DFT results

Within r2SCAN, AlFe2Pa (space group Fm-3m, #225) is found to have a volumetric mass density of 9.50 g cm⁻³, a decomposition energy ΔEd (compound minus competing phases) of 219 meV per atom, a crystal binding energy relative to isolated atoms of 4.86 eV atom⁻¹ and a density of states at the Fermi level of 0.78 per eV per atom. Within r2SCAN+rVV10, Sr5As2S2 (space group P21/c, #14) is found to have a total magnetic moment per atom of 0.00 Bohr magnetons per atom. Within r2SCAN+rVV10, a (010) slab of AlCdSbSe (space group Pca21, #29) is found to have a surface formation energy of 0.36 J/m2. PtO3H2 (space group P212121, #19) was studied in HSE06, where its theoretical band gap Eg equals 0.25 eV. Within r2SCAN, Ga7Ge2 (space group C2/m) is found to have an enthalpy of formation of 0.06 eV atom⁻¹. VMo2Cr (space group Fm-3m) was studied in r2SCAN, where its total magnetic moment per atom equals 0.00 Bohr magnetons per atom. The (011) surface of AlVO4 (space group Cmcm) was studied in r2SCAN, where its IP equals 8.19 eV. Within r2SCAN with spin-orbit coupling, chalcopyrite cadmium germanium diphosphide is found to have a Rashba contribution to the spin texture at the conduction band edge (r2SCAN) of 0.00 % and a r2SCAN VBM valley splitting of 0.000 meV. Within r2SCAN+rVV10, PtNiS2 (space group P42/m, #84) is found to have an atomic volume of 15.7 Å^3/atom. ScNb3C3 (space group P1) was studied in r2SCAN, where its enthalpy of formation equals -0.73 eV atom⁻¹. Within r2SCAN+rVV10, ZrInCuTe4 (space group Cm, #8) is found to have an enthalpy of formation of -0.61 eV atom⁻¹. Within r2SCAN, CoMn3TaTi (space group P63mc, #186) (ISPIN = 1) is found to have an atomic volume of 12.4 Å^3/atom. Within r2SCAN, HfGaN (space group R-3m, #166) is found to have an atomic volume of 15.6 Å^3/atom. Tm3ScS6 (space group C2/m) was studied in r2SCAN, where its elastic shear modulus equals 39 GPa and its Young modulus equals 95 GPa. Within r2SCAN+rVV10, CoTe (space group P63/mmc) is found to have a total magnetic moment per atom of 0.00 Bohr magnetons per atom. calciborite (calcium metaborate) (space group Pccn, #56) was studied in r2SCAN, where its total magnetic moment per atom equals 0.00 Bohr magnetons per atom. Bi2UO6 (bismuth uranate) (space group C2/m, #12) was studied in r2SCAN, where its theoretical band gap Eg equals 1.78 eV. CuBO3 (space group R-3c, #167) was studied in r2SCAN, where its atomic volume equals 8.5 Å^3/atom. Within r2SCAN, a (100) slab of AlGaInMnTi4 (space group Pmmm, #47) is found to have a surface formation energy of 1.64 J/m2. Within r2SCAN, Y2Ca3Sb4 (space group R3, #146) is found to have a volumetric mass density of 4.79 g cm⁻³, a decomposition energy ΔEd (compound minus competing phases) of 63 meV per atom and a crystal binding energy relative to isolated atoms of 4.00 eV atom⁻¹. Al3MnCa2 (space group P63/mmc, #194) was studied in r2SCAN, where its enthalpy of formation equals -0.33 eV atom⁻¹. Ga7Fe21O40 (space group P-1, #2) was studied in r2SCAN+U, where its bulk modulus K equals 169 GPa. Within r2SCAN, Bi2Y3LaSr2Se12 (space group Pc, #7) is found to have an enthalpy of formation of -1.70 eV atom⁻¹. FeCN3H6S2 (space group C2/m, #12) was studied in r2SCAN+rVV10, where its enthalpy of formation equals -0.37 eV atom⁻¹.